- Sr3Al2C12 (space group P-6m2): r2SCAN+rVV10 heat of formation -0.15 eV per atom
- Ba2ZnAs2 (space group Ibam), temperature: 300, doping: 20: DFT (r2SCAN) transport effective mass of electrons for n = 10²⁰ cm⁻³ at 300 K 0.67 mₑ, n-type Fermi surface complexity factor Nv*K* at 10²⁰ cm⁻³ and 300 K 1.3, n-type PF_max (300 K, τ = 10 fs) 4.5 μW/(cm K²), peak thermoelectric power factor (PF) for electrons along the most favorable axis at 300 K with a constant relaxation time of 10 fs 13.9 μW/(cm K²), n-type PF_best/PF_worst at 300 K and the optimal doping for the best axis 6.5, hole conductivity effective mass m*c (p = 10²⁰ cm⁻³, T = 300 K) 0.58 mₑ
- VTcCl6 (space group P-1): r2SCAN+U+rVV10 ρ 3.26 g/cm³
- Ag2BeCl4 (space group I-42m): hybrid DFT (HSE06) calculated E_gap 4.26 eV
- Fe3Co4Ge (space group Im-3m): DFT (r2SCAN) heat of formation -0.20 eV per atom
- NaTa3O8 (space group I-4): DFT (r2SCAN) calculated E_gap 3.39 eV
- LaGaSi (space group I41md): DFT-PBE total magnetic moment per atom 0.00 μ_B/atom
- CoO (space group P4_2/mnm): r2SCAN+U ρ 4.97 g/cm³, formation energy ΔEcp relative to the most competing phases 37 meV/atom [experimental value: CoO (rock salt, Fm-3m): density = 6.44 g/cm³ (303 K, X-ray density)]
- chloranil (C6O2Cl4): r2SCAN+D4 ρ 2.04 g/cm³, formation energy ΔEcp relative to the most competing phases 222 meV/atom
- Hg5O3BrF (space group P-1): r2SCAN+rVV10 heat of formation -0.62 eV per atom
- LaIr3B2 (space group P6/mmm): DFT-PBEsol total magnetic moment per atom 0.00 μ_B/atom
- K2Mg(CO3)2 (space group R-3m): r2SCAN+rVV10 calculated E_gap 4.87 eV